Calculated properties

Q: What does HSE06 give for the tin–niobium complex (SnHf–NbHf) in monoclinic hafnium oxide [No. 14] (charge 0, spin 1/2, about C1 symmetry, nucleus: Nb with 7 O at 1.98 to 2.27 Å, part of the defect and with the most spin) (remark: transition-metal guests' couplings missed their lab check; the orbital term is left out, and may be large)?
A: The anisotropic hyperfine constant b of ⁹³Nb (A∥ = a + 2b) is 110 MHz.